DFT results

compound  space group  method  result
ordered PdIn0.5Al0.5  Fm-3m, cubic  DFT-PBEsol  mean density of states in a window of roughly ±0.2 eV centred on E_F 0.314 states/eV per atom; Hill-averaged shear modulus G_H 30.80 GPa; polycrystalline Young's modulus (Hill) 86.64 GPa; free-carrier plasma energy averaged over all directions 8.050 eV; direction-averaged resistivity scaling figure of merit (ρ_0λ) 8.454 10⁻¹⁶ Ω m²; relative total energy (P4/mmm phase taken as zero) 66.08 meV atom⁻¹
ordered RbLiCdSe1.5S0.5  C2, monoclinic  DFT-PBEsol  ⟨ε_∞⟩ 5.131; isotropically averaged refractive index n(λ → ∞) 2.265
TaRu2  P63/mmc, hexagonal  HISS+SOC  mean density of states in a window of roughly ±0.2 eV centred on E_F 0.539 states/eV per atom
Pb2GeSeTe2  Imm2, orthorhombic  PET-OMat-S (machine-learned potential)  wavenumber of the lowest-lying optical phonon at the Brillouin zone centre (negative if imaginary) -77.36 1/cm